Simulation summary

1. WMo3N4 [P2/m], [010] axis strained by +1%, remaining dimensions unchanged: PBEsol mean distance to the nearest neighbour 2.164 Å, shortest distance from W to its first shell of neighbours 2.159 Å, longest distance from W to its first shell of neighbours 2.162 Å